Calculated properties

According to r²SCAN ΔSCF on r²SCAN+rVV10 geometries, a C atom (in C2H5Zn; bonded to 2 H, C and Zn) of the adsorbed product of the step ZnEt2 → ZnEt* + Et* on bare Ru(0001) (coverage 0.99 per nm²) (remark: not checked against measurements; the product may have lower forms) has an initial-state part of the C 1s shift (relative to C bonded to 2 H, C and Zn in gaseous ZnEt2, after adding the adsorbate-free surface's work function) of 0.67 eV.

At the r²SCAN ΔSCF on r²SCAN+rVV10 geometries level, a C atom (in CH3Zn; bonded to 3 H and Zn) of reacted ZnMe2 (split into CH3Zn (on Rh) and CH3 (on Rh)) on Rh(111) (clean surface) (at a coverage of 1.01/nm²) (remark: not checked against measurements; other products may be lower) shows an initial-state part of the C 1s shift (relative to C bonded to 3 H and Zn in gaseous ZnMe2, after adding the adsorbate-free surface's work function) of 0.62 eV.

At the r²SCAN ΔSCF on r²SCAN+rVV10 geometries level, a C atom (in CHO2; bonded to H and 2 O) of reacted HCOOH (split into CHO2 (on In and Zn) and H (on O)) on bare, unpassivated amorphous InGaZnO4 (at a coverage of 0.86/nm²) (remark: not checked against measurements; one small patch, and a learned potential made the glass; other products may be lower) shows an initial-state part of the C 1s shift (relative to C bonded to H and 2 O in gaseous HCOOH) of 1.13 eV.

According to r²SCAN ΔSCF on r²SCAN+rVV10 geometries, a C atom (bonded to 2 N, and to Ti of the surface) of intact adsorbed 1,3-dimethylimidazol-2-ylidene on pristine TiN(100) (at a coverage of 0.86/nm²) (remark: not checked against measurements) has an initial-state part of the C 1s shift (relative to C bonded to 2 N in gaseous IMe, after adding the adsorbate-free surface's work function) of 1.69 eV.

At the r²SCAN ΔSCF on r²SCAN+rVV10 geometries level, a C atom (in C8H24N4Ta; bonded to 3 H and N; one of 8 alike) of reacted Ta(NMe2)5 (split into C8H24N4Ta (on Mo) and C2H6N (on Mo)) on Mo(110) (clean surface) (at a coverage of 0.89/nm²) (remark: not checked against measurements; other products may be lower) shows an initial-state part of the C 1s shift (relative to C bonded to 3 H and N in gaseous Ta(NMe2)5, after adding the adsorbate-free surface's work function) of 1.33 eV.

According to r²SCAN ΔSCF on r²SCAN+rVV10 geometries, a C atom (bonded to 2 H and 2 C; one of 2 alike) of intact adsorbed BuSH on uncovered (111) face of CoSi2 with a terminal silicon–cobalt–silicon trilayer (at a coverage of 0.91/nm²) (remark: not checked against measurements) has an initial-state part of the C 1s shift (relative to C bonded to 2 H and 2 C in gaseous BuSH, 1.52 and 1.53 Å from its heavy neighbours, after adding the adsorbate-free surface's work function) of 0.87 eV.

According to r²SCAN ΔSCF, an O–C defect pair (O_i–C_Al) in α-aluminum(III) oxide (R-3c, no. 167) (charge -3, atom: C with 2 O at 1.25 to 1.28 Å and 1 Al at 1.86 Å, part of the defect) (remark: such values missed their lab check) has an initial-state C 1s binding-energy shift with respect to the C_Al defect with charge +1 of -6.42 eV.

According to r²SCAN ΔSCF on r²SCAN+rVV10 geometries, a C atom (bonded to 3 F and C) of intact adsorbed CF3COOH on pristine p(2×2)-reconstructed Si(100) with buckled dimers (at a coverage of 0.85/nm²) (remark: not checked against measurements; at best metastable, as a reacted form is lower) has a ΔBE_initial-state(C 1s) vs. C bonded to 3 F and C in CF3COOH(g) of -0.47 eV.

According to r²SCAN ΔSCF on r²SCAN+rVV10 geometries, a C atom (bonded to 3 H and N; one of 2 alike) of intact adsorbed 1,3-dimethylimidazol-2-ylidene on Cu(111) (clean surface) (at a coverage of 1.14/nm²) (remark: not checked against measurements) has an initial-state part of the C 1s shift (relative to C bonded to 3 H and N in gaseous IMe, after adding the adsorbate-free surface's work function) of 1.78 eV.

According to PBEsol ΔSCF on HSE06 geometries, a C atom (bonded to 4 Si at 1.74 to 1.85 Å; 2.2 Å from the defect's centre; 1.8 Å into the 4H-SiC from the interface at the Si face (0001) of 4H-SiC) at a C dangling bond (backed by three Si, a C adatom over a second-layer C) (charge 0; spin moment 1 μB; 0.4 Å into the amorphous SiO2 from the interface at the Si face (0001) of 4H-SiC) in a stack of nitrided SiO2 on the (0001) and (000-1) faces of 4H-SiC (remark: atoms' shifts narrowly missed their lab check; one small model of the interface) has a C 1s core-level shift in the initial-state approximation, relative to the average for atoms inside the 4H-SiC in the absence of the defect of -0.97 eV and a C 1s final-state shift with respect to the mean line in the interior of pristine 4H-SiC of 0.04 eV.

According to r²SCAN ΔSCF on r²SCAN+rVV10 geometries, a C atom (bonded to H, O and C) of intact adsorbed benzaldehyde on surface of dried amorphous SiO2, with exposed Si atoms under strain and 1.4 free OH per square nanometre (at a coverage of 0.69/nm²) (remark: not checked against measurements; one small patch, and a learned potential made the glass; the surface is metastable, as it has a lower form; at best metastable, as a reacted form is lower) has an initial-state part of the C 1s shift (relative to C bonded to H, O and C in gaseous benzaldehyde) of 2.12 eV.

According to r²SCAN ΔSCF, C on O's site next to interstitial Ga in beta-Ga2O3 (C2/m) (charge +3, on the Ga site with 4 O at 1.84 to 1.87 Å and the O site with 3 Ga at 1.84 to 1.94 Å, atom: C with 1 O at 1.56 Å and 3 Ga at 1.91 to 2.01 Å, part of the defect) (remark: such values missed their lab check) has a C 1s initial-state CLS vs. C_i (q = +4) of -6.29 eV.

At the r²SCAN ΔSCF on r²SCAN+rVV10 geometries level, a C atom (bonded to 3 H and C) of intact adsorbed EtOH on bare C54-TiSi2(001) (coverage 0.64 per nm²) (remark: not checked against measurements; the thin slab distorts; the surface is metastable, as it has a lower form) shows an initial-state part of the C 1s shift (relative to C bonded to 3 H and C in gaseous EtOH, after adding the adsorbate-free surface's work function) of 1.07 eV.

At the r²SCAN ΔSCF on r²SCAN+rVV10 geometries level, a C atom (in C2H6N; bonded to 3 H and N, and to La of the surface) of the adsorbed product of the step SiMe3(NMe2) → SiMe3* + NMe2* on clean (0001) surface of hexagonal La2O3 (at a coverage of 0.83/nm²) (remark: not checked against measurements; the product may have lower forms) shows an initial-state term of the carbon 1s core-level shift (CLS), taking carbon bonded to 3 H and N in an isolated (CH₃)₃SiN(CH₃)₂ molecule as zero of 0.62 eV.

According to r²SCAN ΔSCF on r²SCAN+rVV10 geometries, a C atom (bonded to H, 2 C and Ru; one of 7 alike) of intact adsorbed Ru(EtCp)2 on 0.25 ML O(fcc)/Ir(111)-(2×2) (at a coverage of 0.98/nm²) (remark: not checked against measurements; partly dissociated, with a bond stretched by over 18%) has an initial-state part of the C 1s shift (relative to C bonded to H, 2 C and Ru in gaseous Ru(EtCp)2, 1.43, 1.43 and 2.18 Å from its heavy neighbours, after adding the adsorbate-free surface's work function) of 2.22 eV.

At the r²SCAN ΔSCF on r²SCAN+rVV10 geometries level, a C atom (in CH3In; bonded to 3 H and In) of reacted InMe3 (split into CH3In (on Ta) and 2 × CH3 (on Ta)) on clean, distorted cubic TaN(100) surface (at a coverage of 0.65/nm²) (remark: not checked against measurements; the thin slab distorts; the surface is metastable, as it has a lower form; the slab is probably too thin, so it may be 0.4 eV off; other products may be lower) shows an initial-state part of the C 1s shift (relative to C bonded to 3 H and In in gaseous InMe3, after adding the adsorbate-free surface's work function) of 0.28 eV.

At the r²SCAN ΔSCF on r²SCAN+rVV10 geometries level, a C atom (in C8H10O2Ru; bonded to 2 H, C and Ru; one of 2 alike) of reacted tricarbonyl(2,3-dimethylbutadiene)ruthenium (split into C8H10O2Ru (on Al and Ru) and CO (on Ru)) on pristine RuAl(110) (at a coverage of 1.00/nm²) (remark: not checked against measurements; other products may be lower) shows an initial-state part of the C 1s shift (relative to C bonded to 2 H, C and Ru in gaseous Ru(dmbd)(CO)3, after adding the adsorbate-free surface's work function) of 0.34 eV.

At the r²SCAN ΔSCF on r²SCAN+rVV10 geometries level, a C atom (bonded to N and 3 C) of intact adsorbed tBuNH2 on bare NiAl(110) (coverage 1.08 per nm²) (remark: not checked against measurements) shows an initial-state part of the C 1s shift (relative to C bonded to N and 3 C in gaseous tBuNH2, after adding the adsorbate-free surface's work function) of 1.86 eV.

According to r²SCAN ΔSCF on r²SCAN+rVV10 geometries, a C atom (bonded to O and Mo; one of 6 alike) of intact adsorbed Mo(CO)6 on hydroxylated monoclinic ZrO2(-111), with 4.5 bridging OH per nm² (coverage 0.75 per nm²) (remark: not checked against measurements) has an initial-state part of the C 1s shift (relative to C bonded to O and Mo in gaseous hexacarbonylmolybdenum) of 0.30 eV.

According to r²SCAN ΔSCF on r²SCAN+rVV10 geometries, a C atom (in C5H9N2, which has no bond to the surface; bonded to H and 2 N) of reacted 1,3-dimethylimidazol-2-ylidene (turned into C5H9N2 (with H from the slab, with no bond to the surface)) on hydrogen-passivated Si0.5Ge0.5(100)-2×1 surface (one H on each dimer atom) (at a coverage of 0.82/nm²) (remark: not checked against measurements; one random arrangement of the alloy; other products may be lower) has an initial-state part of the C 1s shift (relative to C bonded to 2 N in gaseous IMe) of 3.31 eV.